DFT results

tetragonal Ag2TeI4 (space group I4/m, no. 87) by AM05 → electron effective mass 0.62 electron masses
trigonal AlGaNP (space group P3m1, no. 156) by r2SCAN → density 3.869 g/cm³, mean distance to the nearest neighbour 2.044 Å, lattice constant a 3.502 Å, lattice constant c 11.45 Å, mean distance from the P site to its 4 nearest neighbours 2.270 Å
tetragonal Al2CuAuTe4 (space group I-42m, no. 121) by r2SCAN → hole mass (harmonic mean over directions) 0.225 m_e
trigonal ReZrS2Te2 (space group P3m1, no. 156) by LDA → density of states within about 0.2 eV of the Fermi level 0.736 states/eV per atom
TaNb2Mo5 (space group I4/mmm) by v2-sregTM → density of states within about 0.2 eV of the Fermi level 0.509 states/eV per atom
CuPt-ordered GaAs0.5Sb0.5, (0001) in-plane biaxial strain of +1.5% by PBEsol → theoretical band gap 0.0 eV; vs experimental value: unstrained GaAs0.5Sb0.5 (alloy, F-43m): band gap = 0.81 eV
tetragonal PtCaN (space group P4_2/mmc, no. 131), (110) in-plane biaxial strain of +4.5% by HSE06 → density of states within about 0.2 eV of the Fermi level 0.244 states/eV per atom, energy relative to the unstrained cell 21.59 meV/atom, mean in-plane stress, positive in tension 4.362 GPa
orthorhombic TlTeS (space group Cmcm, no. 63), under 4.5 GPa by PBEsol → lowest optical phonon at the zone centre (negative if imaginary) 30.63 cm⁻¹
cubic Pt3V (space group Pm-3m, no. 221), uniaxial strain ∥ [001]: +3% by GAM → lowest optical phonon at the zone centre (negative if imaginary) 116.2 cm⁻¹
cubic IrRbKCsH6 (space group F-43m, no. 216) by PBEsol → formation energy -0.4 eV per atom
cubic InCu4Sc (space group F-43m, no. 216) by r2SCAN → volume 14 Å³ per atom
orthorhombic Ru6Zr2HfSc3 (space group Immm, no. 71) by vdW-DF2 → formation energy -0.8 eV per atom
orthorhombic Hg3Se2Te (space group Imm2, no. 44) by PBEsol → theoretical band gap 0.0 eV
CaIn2SnO6 (space group R3), at 6 GPa by HSE06 → change in volume -3.485 %
orthorhombic W3NbSi8 (space group Pmmm, no. 47) by MACE-MPA-0 (machine-learned potential) → volume 14 Å³ per atom
orthorhombic CoMo3 (space group Cmmm, no. 65) by PBEsol → density of states within about 0.2 eV of the Fermi level 0.736 states/eV per atom, mean Fermi velocity 4.254 10⁵ m/s, shear modulus (Hill average) 100.1 GPa, Young's modulus (Hill average) 268.1 GPa, Drude plasma energy (mean over directions) 6.130 eV, resistivity times mean free path, ρλ (mean over directions) 8.195 10⁻¹⁶ Ω m²